Calculated properties

Task: estimate the r²SCAN result for Ni3Cu3Zn2B (space group P-62m, hexagonal).
Answer: mean Bader basin volume (Ni) 11.1 Å³, mean Bader basin volume (Cu) 11.4 Å³, mean Bader basin volume (Zn) 11.5 Å³ and mean Bader basin volume (B) 7.1 Å³

Task: estimate the r²SCAN result for Ag5S2F (space group Cm, monoclinic).
Answer: mean Bader charge (Ag) 0.43 e, mean Bader charge (S) -0.69 e and mean Bader charge (F) -0.77 e

Q: What does r2SCAN+rVV10 give for AgTeSe2 (space group Pmn2_1, orthorhombic)?
A: The states at the Fermi level per eV per atom of its element (Ag 4d) is 0.11, the states at the Fermi level per eV per atom of its element (Te 5s) is 0.008, the states at the Fermi level per eV per atom of its element (Te 5p) is 0.22 and the states at the Fermi level per eV per atom of its element (Se 4p) is 0.34.

Task: estimate the r2SCAN+rVV10 result for (C4H4N2)(C6H2O4Cl2) (space group P-1, triclinic).
Answer: field gradient Vzz (N) -9.15 ×10²¹ V/m², field gradient's asymmetry (N) 0.47, quadrupole coupling size (N) 4.52 MHz, highest NQR line (N) 3.92 MHz, field gradient Vzz (Cl) 36.2 ×10²¹ V/m² and field gradient's asymmetry (Cl) 0.14

Q: What does r2SCAN+rVV10 give for KHfH2Cl8 (space group P-1, triclinic)?
A: The net spin moment (with spin-orbit coupling) is 1.00 μB per formula unit.

Q: What does r²SCAN give for Zr3Co8Al (space group R3m)?
A: The resistivity times mean free path along worst axis is 16.5 ×10⁻¹⁶ Ω m² and the spin polarisation of current is 46 %.

Task: estimate the r2SCAN+rVV10 result for Rb2PdWS4 (space group Fddd, orthorhombic).
Answer: field gradient Vzz (S) -4.23 ×10²¹ V/m², field gradient's asymmetry (S) 0.71, quadrupole coupling size (S) 7.09 MHz and highest NQR line (S) 3.84 MHz

Task: estimate the r²SCAN result for La2Ir3AgSn4 (space group P-4m2, tetragonal).
Answer: states at the Fermi level per eV per atom of its element (La 5d) 0.68, states at the Fermi level per eV per atom of its element (La 4f) 0.074, states at the Fermi level per eV per atom of its element (Ir 5d) 0.56, states at the Fermi level per eV per atom of its element (Ag 4d) 0.077, states at the Fermi level per eV per atom of its element (Sn 5s) 0.024 and states at the Fermi level per eV per atom of its element (Sn 5p) 0.38

Task: estimate the r2SCAN+rVV10 result for Ba2AlSbS5 (space group Pnma, orthorhombic).
Answer: energy above hull 0.0 meV/atom, cohesive energy 4.59 eV/atom, density 4.01 g/cm³ and formation energy with spin-orbit coupling -1.654 eV/atom

Task: estimate the r²SCAN result for Ba2Zn4Ga3Al (space group P-4m2, tetragonal).
Answer: plasma frequency 5.12 eV, rms Fermi velocity 7.43 ×10⁵ m/s, resistivity times mean free path 14.4 ×10⁻¹⁶ Ω m², lowest plasma frequency 4.35 eV, highest plasma frequency 5.46 eV and resistivity times mean free path along best axis 12.4 ×10⁻¹⁶ Ω m²

Task: estimate the r²SCAN result for Cd2UO5 (space group C2/c, monoclinic).
Answer: bulk over shear modulus 4.42, longitudinal sound speed 4.37 km/s, transverse sound speed 1.82 km/s, mean sound speed 2.06 km/s, Debye temperature 251 K and minimum lattice thermal conductivity 0.75 W/(m K)

Task: estimate the r²SCAN result for Ir-193 Mossbauer data on TiNiIrGa (space group I-4m2, tetragonal).
Answer: isomer shift against Ir metal (Ir) 0.60 mm/s